Calculated properties

rhombohedral Y2MgRu3 in #166 | r²SCAN | maximum magnetic moment on an individual atom 0.83 Bohr magnetons | μ_0M_s 0.21 T | Fermi-level spin polarization magnitude 4 % | energy gain of the FM state over the most stable alternative spin configuration 2 meV per magnetic atom
orthorhombic boron oxide in #42 | r²SCAN | total magnetic moment per atom 0.00 μB per atom
tetragonal SrAu2O4 in #88 | GGA-PBE | theoretical minimum direct band gap 1.59 eV
orthorhombic gold(III) oxide in #43 | GGA-PBE | total magnetic moment per atom 0.00 μB per atom
orthorhombic PrNiTeO6 in #33 | r²SCAN (remark: 4f moments left out; the magnetic order is undecided) | total magnetic moment per atom 0.11 μB per atom
triclinic B7O9F3 in #1 | r²SCAN+rVV10 | total magnetic moment per atom 0.00 μB per atom
rhombohedral ScReC2 in #160 | r²SCAN | total magnetic moment per atom 0.00 μB per atom
Rb2VO(P2O7) in Pnma | r²SCAN | largest transfer integral within the frontier d-band manifold 0.016 eV | on-site energy spread within the frontier d manifold 0.00 eV | W (frontier d band) 0.14 eV | electronic dimensionality from the connectivity of the dominant hopping integrals 2
orthorhombic LuIrB4 in #65 | r²SCAN | enthalpy of formation -0.65 eV atom⁻¹
Zn2Mn3RuO8 in P-1 | r²SCAN (remark: the magnetic order is undecided) | maximum magnetic moment on an individual atom 3.34 Bohr magnetons | μ_0M_s 0.23 T | energy gain of the FM state over the most stable alternative spin configuration -23 meV per magnetic atom
hexagonal SrAuBi in #187 | r²SCAN | ρ 8.91 g/cm3 | decomposition energy (negative if stable) 46 meV/atom | cohesive energy Ec 3.30 eV atom⁻¹ | density of states at the Fermi level 0.21 per eV per atom
orthorhombic CsTl4I5 in #63 | r²SCAN+rVV10 | ρ 6.47 g/cm3 | decomposition energy (negative if stable) 25 meV/atom | cohesive energy Ec 2.66 eV atom⁻¹
monoclinic Si3O4BrCl3 in #5 | r²SCAN | enthalpy of formation -2.22 eV atom⁻¹
orthorhombic LiTlO in #59 | r²SCAN+rVV10 | exfoliation energy 24.4 meV/Å^2 | isolated-layer ionization energy IE (work function if metallic) 4.99 eV | 2D magnetization M2D of a freestanding layer 0 μB per nm² | theoretical smallest direct bandgap minus fundamental bandgap of an isolated layer 0.69 eV | theoretical Eg(monolayer) − Eg(bulk) -0.05 eV
orthorhombic lithium ozonide in #44 | r²SCAN | total magnetic moment per atom 0.00 μB per atom
orthorhombic Cs2BaI4 in #74, non-spin-polarized | GGA-PBE | ρ 3.21 g/cm3 | cohesive energy Ec 2.88 eV atom⁻¹ [measured: Cs2BaI4 (phase not stated): density 4.5 g/cm³ (Eu-doped)]
orthorhombic Y3O4Br in #63 | HSE | theoretical band-gap energy 5.82 eV
NaDyO2 in C2/c | r²SCAN | cell volume per atom 13.5 Å³/atom
cubic Ti3P in #223 | r²SCAN | ρ 4.92 g/cm3 | decomposition energy (negative if stable) 313 meV/atom | cohesive energy Ec 4.97 eV atom⁻¹ | density of states at the Fermi level 1.39 per eV per atom [measured: Ti3P (P42/n): density 4.64 g/cm³ (X-ray)]
LiBiP2O7 in P1 | r²SCAN | total magnetic moment per atom 0.00 μB per atom
Cs2LiScCl6 in Fm-3m | r²SCAN+rVV10 | theoretical minimum direct band gap 4.25 eV
tetragonal InAlSb2 in #122 | r²SCAN | enthalpy of formation -0.26 eV atom⁻¹
Sr2CuTeO6 in I4/m | r²SCAN | ρ 6.12 g/cm3 | cohesive energy Ec 4.71 eV atom⁻¹
tetragonal CsCuCdTe2 in #119 | HSE | theoretical minimum direct band gap 2.06 eV